DFT results

Al₃Co₂Fe₄Si₃ (#44); AM05 (remark: doubtful: it includes the strain energy of another functional's geometry); Co₂AlSi–Fe₂AlSi mixing energy (Fm-3m endmembers as reference): -37.79 meV per atom